Simulation summary

crystal	symmetry	case	method	remark	result
TaNbN$_2$	P$\bar{6}$	O$_{N}$, on 1 of 18 sublattice sites	PBE	doubtful: it includes the strain energy of another functional's geometry	substitution energy -0.8 eV
(100)-oriented MgZn$_4$S$_5$ surface	I$\bar{4}$	t$_{film}$ = 4.3 Å	PBE	-	calculated minimum direct band gap 2.337 eV
Mg3ZnS4	P-6m2	In substituting for Zn, 1 in 4	PBEsol	doubtful: the moment doesn't fit the electron count, so bands are partly filled on this k-mesh	net magnetic moment of the simulation cell (spin only) 0.553 Bohr magnetons; max. atomic spin moment m$_s$ 0.155 Bohr magnetons
GaAl$_5$N$_6$	Cm	-	LDA	-	calculated largest energy gap near the Fermi level 3.644 eV; calculated energy gap between occupied and unoccupied states 3.644 eV
ScSbSeTe$_2$	R3m	-	PBE	doubtful	D(E) averaged from about 0.2 eV below to about 0.2 eV above E$_F$ 0.020 states/eV per atom
(10$\bar{1}$0)-oriented AuCuIn$_2$ surface	P$\bar{3}$m1	t$_{film}$ = 14.6 Å	AM05	-	calculated energy band gap 0.0 eV
MgZnSSe	P3m1	(11-20) surface, 16.1 Å film	HSE06@PBE	-	calculated energy band gap 3.1 eV
Zn$_7$S$_2$Se$_2$Te$_3$	P1	-	HSE06	-	calculated largest energy gap near the Fermi level 2.022 eV; calculated energy gap between occupied and unoccupied states 2.022 eV